Within r²SCAN, Cd2TeS (I-42d) is found to have an electronic permittivity by r2SCAN of 6.61.
Zn2GeS4 (I-4) was studied in r²SCAN, where its electronic permittivity by r2SCAN equals 5.72.
Within r²SCAN, CaGa6Te10 (C2) is found to have an electronic permittivity by r2SCAN of 8.25.
CuZn2GaTe4 (I-42m) was studied in r²SCAN, where its electronic permittivity by r2SCAN equals 9.37.
Within r²SCAN, Li4Ca3P4 (Immm) is found to have an electronic permittivity by r2SCAN of 8.09.
Within r²SCAN, clinopyroxene NaInGe2O6 is found to have an electronic permittivity by r2SCAN of 3.29.
Within r²SCAN, Sr2Ti3O8 (Pmmn) is found to have an electronic permittivity by r2SCAN of 5.04.
Within r²SCAN, chalcopyrite MgGeP2 is found to have an electronic permittivity by r2SCAN of 8.35.
LiBi4Nb3O14 (C2/c) was studied in r²SCAN, where its electronic permittivity by r2SCAN equals 5.82.
Within r²SCAN, Ag2MgGeTe4 (I-4) is found to have an electronic permittivity by r2SCAN of 9.90.
Within r²SCAN, SrGe2O5 (Cmce) is found to have an electronic permittivity by r2SCAN of 3.62.
Ga3AlP4 (I-42m) was studied in r²SCAN, where its electronic permittivity by r2SCAN equals 8.82.
Zn2TeSe (R3m) was studied in r²SCAN, where its electronic permittivity by r2SCAN equals 7.22.
AgZn2InS4 (I-4) was studied in r²SCAN, where its electronic permittivity by r2SCAN equals 5.97.
In experiments on In2S3 (I41/amd), the electronic permittivity is 6.5. epsilon-In2S3 was studied in r²SCAN, where its electronic permittivity by r2SCAN equals 7.81.
Within r²SCAN, MgSc2O4 (Imma) is found to have an electronic permittivity by r2SCAN of 3.80.